Calculated properties

formula	symmetry	system	theory	remark	result
Pb₂SnP₂O₈	C2/c, monoclinic	-	vdW-DF3-opt2	-	formation energy per atom -1.98 eV/atom
CdS grown anion-first on GaAs that is strained by +2.5%	-	-	PBEsol	-	magnitude of the barrier-layer strain ε_b 0.386 %
rhombohedral AlBiO₃	R3c, rhombohedral	-	r2SCAN+rVV10	-	m*_DOS,e 0.82 mₑ; electron effective mass in the lightest direction 0.37 mₑ; electron effective mass in the heaviest direction 0.40 mₑ; splitting between the lowest and next conduction bands at the conduction band minimum 1.98 eV; DOS effective mass m_d* for holes 7.25 mₑ; hole effective mass in the lightest direction 2.23 mₑ
lutetium oxide fluoride	Fddd, orthorhombic	-	r2SCAN	-	average volume per atom 12.5 A^3/atom
IrLaSi	P2₁3, cubic	(1 0 0) face	r2SCAN	-	surface energy per unit area 1.58 J m⁻²
ReRh6Ir4	C2/m	-	r2SCAN	-	theoretical density 17.00 g/cm3; energy above the convex hull of competing phases -5 meV per atom; atomization energy per atom 6.33 eV/atom; electronic DOS g(E_F) 0.91 per eV per atom
Cu₂ZrP₂	P3̄m1, trigonal	(0001) face	learned potential, on a structure that it relaxed and DFT didn't	-	E_ads(H) (MLIP relaxation and energy) 0.73 eV; CH₃ adsorption energy from relaxation with a machine-learned potential 1.29 eV; ΔE_H* − ΔE_CH₃* (ML potential, structure optimized with the same potential) -0.56 eV
Zn₄B₆O₁₃	I4̄3m, cubic	-	r2SCAN	-	E_ST(h⁺) 0.63 eV; self-trapped hole level depth 1.78 eV
Th₄RbAs₅	R3̄m, rhombohedral	-	PBE	-	calculated band-gap energy 0.00 eV
TlAu₂P₂	Cmcm, orthorhombic	(1 1 0) face	learned potential, on a structure that it relaxed and DFT didn't	-	ΔE_H* (MLFF energy and relaxation, not DFT-relaxed) -0.29 eV; ML-potential ΔE_ads(CH₃) on the ML-relaxed, not DFT-relaxed, structure 0.04 eV; H adsorption energy minus CH₃ adsorption energy from a machine-learned potential (geometry optimised with that potential, not DFT) -0.33 eV
beta-Y2Si2O7	C2/m	-	r2SCAN	-	E_ST(h⁺) 0.95 eV; self-trapped hole level depth 2.55 eV
strained Pt/Co₃/Pd₂/Zn₁ heterostructure (ε = −2%)	-	-	spin-polarised PBEsol	-	E_vac − E_F 4.53 eV
Ba₃NPo	Pm3̄m, cubic	-	r2SCAN+rVV10	-	theoretical density 6.32 g/cm3; energy above the convex hull of competing phases 85 meV per atom; atomization energy per atom 3.83 eV/atom; electronic DOS g(E_F) 0.48 per eV per atom
PtRuHo₂	P2₁/m, monoclinic	-	r2SCAN	4f moments left out	total magnetic moment per atom 0.00 μB/atom
Co₂ZrSi₂	I4/mmm, tetragonal	(0 0 1) face	RPBE	-	E_ads(C) from RPBE 1.66 eV
SnNi₂Zr₂Sb	P4̄m2, tetragonal	(1 0 0) face	PET-MAD	-	E_ads(CH₄, molecular) (MLIP energies and geometries) -0.56 eV; MLIP energy of adjacent coadsorbed CH₄ fragments (MLIP-relaxed structures) -1.30 eV